Calculated properties

With vdW-DF, we obtain for orthorhombic Ba₆Mg₂In (010) in Fmmm, no. 69 (14.9 Å thick film) (remark: doubtful: it includes the strain energy of another functional's geometry) a surface energy of 0.55 J/m2. With DFT-r2SCAN, we obtain for the (11-20) surface of MgPbSnSe3 in P3m1 (6.2 Å film) a surface energy of 0.47 J/m2. Calculations on tetragonal Nb₄Mo (110) in I4/m, no. 87 (5.1 Å thick film) with SevenNet-l3i5 (machine-learned potential) yield a surface energy of 2.25 J/m2. Calculations on the (11-20) surface of CoCu5Al in R3m (6.4 Å film) with r²SCAN+rVV10 (remark: doubtful: it includes the strain energy of another functional's geometry) yield a surface energy of 1.88 J/m2. Calculations on the (110) surface of Heusler HfNi2Al in Fm-3m (6.4 Å film) with DFT-r2SCAN (remark: doubtful: it includes the strain energy of another functional's geometry) yield a surface energy of 1.92 J/m2. Calculations on the (11-20) surface of Mg2Pb3S3Se2 in R3m (6.0 Å film) with MS2 (remark: doubtful: it includes the strain energy of another functional's geometry) yield a surface energy of 0.60 J/m2. With DFT-r2SCAN, we obtain for the (11-20) surface of Cu7Al in R-3m (6.4 Å film) a surface energy of 1.59 J/m2. With DFT-HSE06, we obtain for tetragonal Y₂NiIn (110) in P4/mmm, no. 123 (7.2 Å thick film) (remark: doubtful: it includes the strain energy of another functional's geometry) a surface energy of 1.06 J/m2.